r²SCAN+D3(BJ) predicts that a nanosheet of Mo<sub>4</sub>S<sub>5</sub>SeTe<sub>2</sub> (Cm) (number of layers: 2) (remark: doubtful) has an electron affinity (EA) of 3.73 eV.

PBE gives a sheet of Sn3SeS2O3 (remark: doubtful) an electron affinity (EA) of 5.09 eV.

r²SCAN+D3(BJ) predicts that a nanosheet of InGaSe<sub>2</sub> (R3m) (1 ML) (remark: doubtful) has an electron affinity (EA) of 4.08 eV.

LDA predicts that the (110) surface plane of Si<sub>3</sub>C<sub>2</sub>Ge (C222<sub>1</sub>) (thickness t = 13.7 Å) has an electron affinity (EA) of 4.32 eV.

PBEsol gives the (11-20) surface plane of NaNbO<sub>3</sub> (R3c) (thickness t = 8.2 Å) an electron affinity (EA) of 4.30 eV.

HSE06+D3(BJ) gives the (11-20) surface plane of delafossite CuInO<sub>2</sub> (thickness t = 8.4 Å) an electron affinity (EA) of 3.86 eV.

In experiments on SnS2 (P-3m1), the electron affinity is 4.16 eV (single crystal, 300 K, slight surface contamination, possible band bending, XPS and IPES). HSE06@PBE gives the (110) surface of SnS2 (I-42d) (10.9 Å film) an electron affinity (EA) of 4.80 eV.

HSE06@PBE gives the (110) surface of InAlSb2 (I-42d) (9.0 Å film) an electron affinity (EA) of 3.70 eV.

PBEsol+U gives the (100) surface plane of TiSnO<sub>4</sub> (I-4m2) (thickness t = 7.8 Å) an electron affinity (EA) of 4.56 eV.

PBEsol gives the (11-20) surface of In2GaAlO6 (R-3) (5.3 Å film) an electron affinity (EA) of 4.84 eV.

PBE gives the (11-20) surface plane of GaAlAsSb (R3m) (thickness t = 6.4 Å) an electron affinity (EA) of 4.74 eV.

LDA gives the (100) surface plane of SrCaSi (Pnma) (thickness t = 8.1 Å) an electron affinity (EA) of 2.19 eV.